Calculated properties

compound, space group, system, method, remark, result
2H-AlN, -, "Mg_Al–Si_Al complex, charge +1, spin 1/2, about C1 symmetry, nucleus: N with 4 Al at 1.89 to 1.90 Å, 2.91 Å from the atom with the most spin", r²SCAN on HSE06 geometries, in a test radical the isotropic part was over 25% off the all-electron value, a_iso(¹⁴N) 3.69 MHz; ¹⁴N dipolar HFCC A_dip (A∥ = A_iso + 2A_dip) 3.50 MHz
hexagonal BN, -, "Be_B, at the measured lattice, charge 0, spin 1/2, about C2v symmetry, nucleus: N with 2 B at 1.44 Å and 1 Be at 1.58 Å, with the most spin", PBEsol on HSE06 geometries, -, a_iso(¹⁴N) 4.94 MHz; ¹⁴N dipolar HFCC A_dip (A∥ = A_iso + 2A_dip) 12.1 MHz; ¹⁴N quadrupole coupling constant e²qQ/h 3.09 MHz; N↑ − N↓ in the atom's Voronoi cell 0.250 electrons
wurtzite GaN, P6_3mc, "Ca_Ga–Sc_Ga complex, charge +1, spin 1, about Cs symmetry, nucleus: N with 4 Ga at 1.93 to 1.96 Å, 2.89 Å from the atom with the most spin, mean of 2 alike", DFT-HSE06, -, a_iso(¹⁴N) 1.99 MHz; ¹⁴N dipolar HFCC A_dip (A∥ = A_iso + 2A_dip) 1.90 MHz; ¹⁴N quadrupole coupling constant e²qQ/h 0.32 MHz; EFG asymmetry parameter η 0.46; N↑ − N↓ in the atom's Voronoi cell 0.067 electrons; s contribution to the site's PAW-sphere spin magnetisation 0.002 electrons